Computed values

When Hg-site Au (site 2 of 2) in triclinic MgHgSe₂ (P1, No. 1) (25% Au doping) is calculated with OFR2, the net spin magnetisation per cell is 1 Bohr magnetons and the maximum local spin moment is 0.256 Bohr magnetons.